r²SCAN predicts that ZnO (P63mc) with Mo on 6.25% of the Zn sites (2.6×10²¹ cm⁻³) (periodic array of neutral dopants, at the undoped r2SCAN lattice, site symmetry m, no spin-orbit coupling) (remark: not checked against measurements; another form is close in energy, and other methods may prefer it) has a mean energy of the lowest minority-spin Mo d level in the conduction band (above the valence band edge) of 3.79 eV, a bottom of the lowest minority-spin Mo d level in the conduction band (above the valence band edge) of 3.56 eV, a top of the lowest minority-spin Mo d level in the conduction band (above the valence band edge) of 3.97 eV, a filling of the lowest minority-spin Mo d level in the conduction band of 0.0 % and a share on Mo of the lowest minority-spin Mo d level in the conduction band of 69 %.